compound; functional; result
singly negative NV centre in zinc-blende SiC with back-site tin, a lattice strain of (0, 0, +1)% and a nuclear spin bath of 2.1% ¹³C and 2.4% ²⁹Si; PBE (216 sites) and PyCCE; "isotropic hyperfine coupling of ¹³C at C1 74.3 MHz; expected number of nuclear memories per defect 0.482; inhomogeneous spin coherence time 0.844 µs; Hahn-echo coherence time T2 1.54 ms"
NV⁻ center in diamond; r2SCAN hyperfine tensor with core polarisation; isotropic hyperfine coupling of ¹³C at C1 146 MHz